First-principles data

formula	space group	case	observed	functional	conduction band minimum below the vacuum level [eV]
thortveitite (Sc2Si2O7)	C2/m	(110) facet, t_film = 15.2 Å	-	GGA-PBEsol	3.10
ZnTe	F-43m	(110) surface, 17.5 Å film	ZnTe (F-43m): electron affinity = 3.5 eV (approximate value)	r²SCAN	3.34
orthorhombic GeSc2SeTe3(100) surface	Imm2	t_film = 8.7 Å	-	GGA-PBE	4.18
monoclinic GaAlS3(100) surface	C2/m	t_film = 22.7 Å	-	PBEsol+D3	5.40